At the r2SCAN+rVV10 level, the reaction Ru(tmm)(CO)3 → C7H5O3Ru* + H* (by C-H scission; Ru(tmm)(CO)3 = tricarbonyl(trimethylenemethane)ruthenium) at a full inhibitor layer of imidazole (bound by imidazole → C3H3N2* + ½ H2; 4.4 per nm²), less one molecule per cell, on bare Ru(0001) surface (supercell area of 1.57 nm²) shows a reacting C···H separation at the transition state of 1.52 angstrom, a reacting H···Ru separation at the transition state of 1.65 angstrom and a reacting C···Ru separation at the transition state of 2.20 angstrom.